Computed values

When an O atom (neighbours Zn at 2.02 Å (which has 5 O), In at 2.17 Å (5 O), In at 2.18 Å (5 O), Zn at 2.29 Å (4 O); 2.66 Å from the defect) at an O vacancy (charge 0; the missing O was bonded to 2 In and 2 Zn; nearest metals In at 1.7 Å, In at 2.0 Å, Zn at 2.1 Å, Zn at 2.5 Å and In at 3.6 Å) in amorphous ternary oxide containing indium and zinc in a mole ratio of 1 to 1 is calculated with HSE06 ΔSCF on r2SCAN geometries (remark: not checked against measurements; a learned potential made the glass), the O 1s BE shift vs. mean O BE of the defect-free film is -0.06 eV.